Computed values

r2SCAN+rVV10 predicts that the reaction Ta(NMe2)5 → Ta(NMe2)4* + NMe2* (dissociative adsorption) on uncovered Rh(111) surface (slab model with a 0.99 nm² lateral cell) (remark: r2SCAN+rVV10's magnetism here may be an artefact) has a zero-point correction to E$_{ads}$ before reaction of -0.03 eV and a ΔZPE of reaction (separated reactants → product) of -0.08 eV.
r2SCAN+rVV10 predicts that the reaction AsH3(g) + Cl* → AsH2* + HCl(g) (exchange with a surface group; the molecule's H atom bonds to the surface group's Cl atom, and the rest of the molecule stays on the surface) at a surface In atom on otherwise clean (110)-oriented InAs surface (As-H at a neighbouring site, 1.57 nm² periodic surface cell) has a zero-point correction to E$_{ads}$ before reaction of 0.05 eV and a difference in zero-point energy between the separated products and the separated reactants (products minus reactants) of -0.02 eV.
r2SCAN+rVV10 predicts that the reaction GaMe3 → GaMe2* + Me* (dissociative adsorption) on bare monoclinic ZrO$_{2}$($\bar{1}$11) (simulation box cross-sectional area: 1.33 nm2) has a zero-point correction to the adsorption energy of the unreacted molecule of 0.02 eV and a ΔZPE of reaction from the separated reactants to the product of -0.01 eV.
r2SCAN+rVV10 predicts that the etch step (*Ge)2(*GeH)SiH + H2O2(g) → (*Ge)(*GeH)SiH(OH) + *Ge(OH) (H2O2 breaking the Si-Ge back bond) on Si$_{0.5}$Ge$_{0.5}$(100)(2×1) with two H per dimer (one on each atom) (Si site with initial bond lengths Si-H 1.49 Å and Si-Ge 2.38, 2.39, 2.45 Å, breaking the 2.39 Å bond, 1.22 nm² cell) (remark: one random arrangement of the alloy) has a ΔZPE for reactant adsorption of 0.03 eV and a ΔZPE of reaction, from isolated reactants to product of 0.06 eV.
r2SCAN+rVV10 gives the reaction AlEt3 → AlEt2* + Et* (dissociative adsorption) on clean Si(100) p(2×2) with buckled dimers (simulation box cross-sectional area: 1.18 nm2) a zero-point correction to the adsorption energy of the unreacted molecule of -0.02 eV and a ΔZPE of reaction from the separated reactants to the product of 0.06 eV.
r2SCAN+rVV10 gives the ligand transfer F* + Zn(CH3)2 → CH3* + ZnF(CH3), which hands CH3 to a top Al atom (originally bonded to 5 F) on surface site with coordination number 5 on α-AlF$_{3}$(01$\bar{1}$2) (periodic surface cell, 1.92 nm² in area) a ΔZPE of adsorption before reaction of 0.06 eV and a reaction ZPE change, ΔZPE_rxn (separated products minus separated reactants) of 0.00 eV.
r2SCAN+rVV10 gives the reaction O-Zr(NEtMe)3* + H → O-Zr(NEtMe)2(NMeCHMe)* + H2 (hydrogen abstraction by a radical; following O-H* + Zr(NEtMe)4 → O-Zr(NEtMe)3* + HNEtMe; the grafted Zr is bonded to one O and one OH of the surface) on α-cristobalite SiO2(101) with 4.9 single silanols per nm² (1.63 nm² cell) (remark: no other adsorption site was searched) a zero-point correction to the adsorption energy of the unreacted molecule of 0.07 eV.
r2SCAN+rVV10 gives the reaction GaCl3(g) → GaCl2* + Cl* (dissociative adsorption; GaCl2 goes to the In atom and Cl to the N atom) at two bonded surface atoms (bare In and bare N) on clean (11$\bar{2}$0) surface of InN (slab model with a 1.40 nm² lateral cell) a zero-point correction to E$_{ads}$ before reaction of 0.04 eV.
r2SCAN+rVV10 gives the reaction O-H* + ZrBr4 → O-ZrBr3* + HBr (first ligand exchange) on hydroxylated monoclinic HfO2(-111), with 2.3 terminal OH and 2.3 bridging OH per nm² (1.31 nm² cell) (remark: includes a rearrangement of the surface; other bonds change too) a zero-point correction to the adsorption energy of the unreacted molecule of 0.02 eV.
r2SCAN+rVV10 predicts that the reaction O-AlMeCl* + H2O → O-AlCl(OH)* + CH4 (co-reactant's ligand exchange; following O-H* + AlMe2Cl → O-AlMeCl* + CH4; the grafted Al is bonded to one O and one OH of the surface) on hydroxyl-terminated hexagonal La$_{2}$O$_{3}$(0001) with a surface OH density of 10.0 nm⁻² (slab model with a 1.20 nm² lateral cell) has a zero-point correction to E$_{ads}$ before reaction of 0.08 eV and a difference in zero-point energy between the separated products and the separated reactants (products minus reactants) of 0.05 eV.
r2SCAN+rVV10 predicts that the ligand transfer F* + Al(CH3)3 → CH3* + AlF(CH3)2, which hands CH3 to a top Sc atom (originally bonded to 5 F) on 5-fold site on the ScF$_{3}$(100) surface (periodic surface cell, 1.62 nm² in area) has a ΔZPE of adsorption before reaction of 0.05 eV and a reaction ZPE change, ΔZPE_rxn (separated products minus separated reactants) of -0.02 eV.